Computed values

Q: What does r2SCAN give for AlHg$_{2}$AgSe$_{2}$S$_{2}$ [#8]?
A: The ρ$_{calc}$ is 6.217 g/cm^3, the mean nearest-neighbour (NN) spacing is 2.436 angstrom, the a-axis lattice constant is 15.11 angstrom, the b lattice parameter is 4.065 angstrom, the cell parameter along the c axis is 7.141 angstrom and the lattice parameter β (conventional cell) is 112.6 degrees.

Task: estimate the PBEsol result for In3Ga3P5Bi [Cm].
Answer: modulus of rigidity (Hill average) 33.30 GPa, VRH-averaged elastic modulus E 85.27 GPa, Γ-point frequency of the computational cell's topmost phonon branch 347.4 1/cm, Voigt-Reuss-Hill Poisson ratio ν$_{VRH}$ 0.280, longitudinal sound velocity v$_{l}$ (polycrystalline) 4.578 km/s and polycrystalline transverse sound velocity 2.529 km/s